Calculations on monoclinic AlScTa$_2$O$_8$ in P2 (+3% uniaxial strain along [001]) with DFT (PBE) yield a computed band gap of 3.41 eV.
Calculations on a nanosheet of GeSe (-2% biaxial strain in its plane) with GLLB-SC yield a computed band gap of 1.39 eV.
Calculations on trigonal ordered Hg$_{0.25}$Mg$_{0.75}$S$_{0.5}$Se$_{0.5}$ in P3m1 (-1% biaxial strain in the (11-20) plane) with GW (G0W0 from PBE) yield a computed band gap of 1.91 eV.
Calculations on B2 PbTe with HSEsol yield a computed band gap of 0.00 eV. Experimentally, PbTe (phase not stated) has a band gap of 0.31 eV (298 K, direct, at L point).
With DFT (PBEsol), we obtain for orthorhombic Sr$_2$BiTaO$_6$ in Amm2 (+2% biaxial strain in the (010) plane, other dimensions held) a computed band gap of 1.16 eV.
Calculations on trigonal CdSiPCl in P3m1 with rev-vdW-DF2 yield a computed band gap of 0.00 eV.
With HSE06@PBE, we obtain for trigonal Mg$_2$SiO$_4$ in P-3m1 a computed band gap of 6.60 eV. In the lab, Mg2SiO4 (forsterite, Pnma) shows a band gap of 7.8 eV.
Calculations on Hg2SSe in P3m1 with PBE0 yield a computed band gap of 0.52 eV.
Calculations on tetragonal VMoC$_2$ in P4/mmm (on the lattice of TaMoC2) with DFT (PBE) yield a computed band gap of 0.00 eV.
Calculations on monoclinic HfZr$_2$O$_6$ in C2 with AM05 yield a computed band gap of 4.80 eV.
Calculations on trigonal Li$_2$SnN$_2$ in P-3m1 (+1.5% uniaxial strain along [0001]) with GW (G0W0 from LDA) yield a computed band gap of 3.02 eV.
With GW (G0W0 from PBE), we obtain for tetragonal ZrO$_2$ in P4$_2$/nmc (-2.25% uniaxial strain along [110]) a computed band gap of 5.55 eV. Experiment gives unstrained ZrO2 (tetragonal, P42/nmc) a band gap of 5.8 eV.
Calculations on Li16Ta2N8O in R-3 with DFT (PBE) yield a computed band gap of 3.41 eV.
With TPSS, we obtain for orthorhombic HfMoTi$_2$O$_8$ in C222 a computed band gap of 0.00 eV.
Calculations on trigonal BeMg$_2$S$_2$Se in P3m1 with DFT (PBE) yield a computed band gap of 2.51 eV.
With DFT (PBE), we obtain for Fe2SSe in C222 a computed band gap of 0.00 eV.
Calculations on V2WMoTe8 in Pmm2 (+1.5% biaxial strain in the (010) plane, other dimensions held) with DFT (PBEsol) yield a computed band gap of 0.00 eV.
With DFT (r2SCAN), we obtain for orthorhombic SrBeO$_2$ in Cmcm a computed band gap of 4.18 eV.
With DFT (PBE), we obtain for monoclinic Pd$_2$Ni$_2$AuIn$_5$ in Pm a computed band gap of 0.00 eV.
Calculations on orthorhombic SrPbPI in Pmm2 (on the lattice of BaPbPI) with PBE0 yield a computed band gap of 1.25 eV.
Calculations on W2SSe3 in P3m1 with GW (G0W0 from PBE) (remark: doubtful: the k-points may have missed a band edge, or a crossing of bands) yield a computed band gap of 1.26 eV.
With PBE+D3(BJ), we obtain for 2H-SnS$_2$ a computed band gap of 1.16 eV. In the lab, SnS2 (P-3m1) shows a band gap of 2.2 eV (2H, indirect).
With DFT (PBE), we obtain for tetragonal La$_3$Ti$_2$N$_3$O$_4$ in I-4m2 (-4.5% biaxial strain in the (001) plane) a computed band gap of 1.27 eV.
With hybrid DFT (HSE06), we obtain for orthorhombic ZrSiO$_4$ in Cmmm a computed band gap of 3.03 eV. As measured, ZrSiO4 (phase not stated) has a band gap of 6.5 eV (approximate).